Compound; Space group; Case; Method; Remark; Result
hafnium diboride; P6/mmm; bound O–vacancy pair, with the vacancy on the B site,, nearest neighbors of O: 1 B; r²SCAN+rVV10 on rescaled r²SCAN geometries; not checked against measurements; "ZPE-uncorrected E_bind(O_i–vacancy) with attraction taken as positive 2.96 eV; E_b(O–vacancy) for interstitial O (positive = bound, incl. r²SCAN ZPE) 3.00 eV"
molybdenum phosphide; P-6m2; bound O–vacancy pair, with the vacancy on the P site,, nearest neighbors of O: 3 Mo; r²SCAN; not checked against measurements; "ZPE-uncorrected E_bind(O_i–vacancy) with attraction taken as positive 2.73 eV; vacancy trapping energy of interstitial oxygen with zero-point correction (positive when trapping is favorable) 2.74 eV"
zirconium nitride; Fm-3m; bound O–vacancy pair, with the vacancy on the Zr site,, O coordination: 3 Zr + 4 N; r²SCAN+rVV10 on rescaled r²SCAN geometries; "not checked against measurements; a site further from the vacancy may bind it more"; "ZPE-uncorrected E_bind(O_i–vacancy) with attraction taken as positive 0.08 eV; E_b(O–vacancy) for interstitial O (positive = bound, incl. r²SCAN ZPE) 0.10 eV"